Simulation summary

Si: silicon with 1 Pt and 1 H added, structure 1fd9b8 / r2SCAN meta-GGA / energy from the start -0.71 eV
HfO2: polar orthorhombic HfO2 with 1 O, 1 Y and 2 H added, and 1 Hf removed, in charge state +1, structure 3b2c73 / r2SCAN meta-GGA / energy from the start -0.46 eV